First-principles data

At the r2SCAN+rVV10 level, the reaction AsH2C(CH3)3(g) → AsHC(CH3)3* + H* (dissociative adsorption; AsHC(CH3)3 goes to the Ga atom and H to the P atom) at two bonded surface atoms (bare Ga and bare P) on bare GaP (110) surface (1.25 nm² surface cell) shows a new As-Ga bond length in the product of 2.45 angstrom and a new H-P bond length in the product of 1.42 angstrom.